Within PBEsol, a neutral strontium vacancy (VSr) in FeSr₂As₂O₆ in C2/m, monoclinic (33-atom cell, from the pure elements) is found to have a formation energy of 3.08 eV.
Within PBEsol, neutral indium on the aluminum site (InAl) (site 1 of 2) in ordered In₀.₅Al₀.₅Sb in R3m, rhombohedral (32-atom cell, from the pure elements) is found to have a formation energy of 0.06 eV.
Within rev-vdW-DF2, neutral gallium on the nickel site (GaNi) in inverse Heusler GaNiFe₂ (32-atom cell, from the pure elements) (remark: doubtful: it includes the strain energy of another functional's geometry) is found to have a formation energy of 0.88 eV.
Within r2SCAN, a neutral scandium vacancy (VSc) (14-fold site) in Sc₅Si₂As in Fmmm, orthorhombic (32-atom cell, from the pure elements) is found to have a formation energy of 1.12 eV.
Within SevenNet-0+D3(BJ) (machine-learned potential), a neutral tellurium vacancy (VTe) (site 1 of 6) in Hg₂MgTe₃ in P3m1, trigonal (48-atom cell, from the pure elements) is found to have a formation energy of 0.97 eV.
A neutral tungsten vacancy (VW) (next to 4 S and 2 Se) in WSSe in Pmma, orthorhombic (24-atom cell, from the pure elements) was studied in r²SCAN+rVV10 (remark: doubtful: it includes the strain energy of another functional's geometry), where its formation energy equals 5.84 eV.
A neutral Si-on-Ge antisite (site 4 of 8) in SiGe in R3m (48-atom cell, Si-rich) was studied in LDA (remark: doubtful: it includes the strain energy of another functional's geometry), where its formation energy equals 0.04 eV.
A neutral Ga-on-Sb antisite in GaGeSb in R-3m (24-atom cell, from the pure elements) was studied in PBEsol, where its formation energy equals 0.72 eV.
A neutral Ir vacancy (4-fold site) in Ca2RhIr3Sn4 in P-4m2 (30-atom cell, from the pure elements) was studied in r²SCAN+SOC (remark: doubtful: it includes the strain energy of another functional's geometry), where its formation energy equals 0.69 eV.
A neutral iron vacancy (VFe) in Al₈Fe₄Eu in I4/mmm, tetragonal (26-atom cell, from the pure elements) was studied in PET-OMat-S (machine-learned potential), where its formation energy equals 1.80 eV.
Neutral aluminum on the gallium site (AlGa) in Al₅GaAs₅Sb in P3m1, trigonal (48-atom cell, from the pure elements) was studied in r2SCAN, where its formation energy equals -0.30 eV.
Neutral germanium on the silver site (GeAg) (site 1 of 2) in GaAg₂GeTe₄ in I4̄, tetragonal (32-atom cell, from the pure elements) was studied in r2SCAN, where its formation energy equals 1.41 eV.
A neutral zirconium self-interstitial (Zrᵢ) in PtIr₃Zr₂Si₄ in P4̄m2, tetragonal (30-atom cell, from the pure elements) was studied in PBEsol, where its formation energy equals 4.38 eV.
Within PET-OMAD-S (machine-learned potential), a neutral aluminum self-interstitial (Alᵢ) in AlIn₃PAs₃ in Pm, monoclinic (32-atom cell, from the pure elements) is found to have a formation energy of 1.70 eV.
Within r2SCAN, a neutral Ga vacancy in In2GaPSb2 in I-4m2 (30-atom cell, from the pure elements) is found to have a formation energy of 2.62 eV.
Within SevenNet-l3i5 (machine-learned potential), a neutral germanium vacancy (VGe) in HfGe₂SiO₈ in C2/m, monoclinic (24-atom cell, from the pure elements) is found to have a formation energy of 10.25 eV.
A neutral oxygen vacancy (VO) (site 5 of 8) in Ti₃SiO₈ in Cm, monoclinic (36-atom cell, from the pure elements) was studied in r²SCAN+D3(BJ) (remark: doubtful: it includes the strain energy of another functional's geometry), where its formation energy equals 5.60 eV.
Within PET-OMat-S (machine-learned potential), a neutral Ni vacancy in Rh5Ni2 in I4/mmm (35-atom cell, Rh-rich) is found to have a formation energy of 1.56 eV.
Neutral scandium on the titanium site (ScTi) in Ti₃ScMg₂S₈ in R3̄m, rhombohedral (28-atom cell, from the pure elements) was studied in PET-OMat-S (machine-learned potential), where its formation energy equals -1.44 eV.
A neutral oxygen vacancy (VO) (site 1 of 4) in Al₄ZnO₇ in C2/c, monoclinic (48-atom cell, from the pure elements) was studied in r²SCAN+rVV10 (remark: doubtful: it includes the strain energy of another functional's geometry), where its formation energy equals 6.93 eV.
A neutral interstitial boron atom (Bᵢ) in Au₄SrSb in F4̄3m, cubic (24-atom cell, from the pure elements) was studied in r2SCAN, where its formation energy equals 1.30 eV.
Within PET-OMAD-S+D3(BJ) (machine-learned potential), a neutral nitrogen vacancy (VN) (site 4 of 6) in Ga₂B₅N₆As in Cm, monoclinic (42-atom cell, from the pure elements) is found to have a formation energy of 3.32 eV.
Within SevenNet-l3i5 (machine-learned potential), neutral magnesium on the zinc site (MgZn) (site 1 of 2) in Zn₂MgTe₃ in Cmc2₁, orthorhombic (24-atom cell, from the pure elements) is found to have a formation energy of -0.76 eV.
Within r2SCAN, a neutral interstitial boron atom (Bᵢ) in Zn₅Ag in P6̄2m, hexagonal (36-atom cell, Zn-rich) (remark: doubtful) is found to have a formation energy of 2.87 eV.